decomposition of surface-bound MoOCl3 to surface-bound MoOCl2 and Cl on Mo(110) with 10.7 coadsorbed CO per nm², A = 1.12 nm² by harmonic transition-state theory on rev-vdW-DF2 (remark: this method missed its lab check on clean surfaces' barriers; the saddle has no imaginary mode on a rigid slab; may be too fast, as any rise to the separated fragments isn't counted) -> log₁₀ of the reaction probability per gas-surface collision at 300 °C, without blocking by the layer 0.0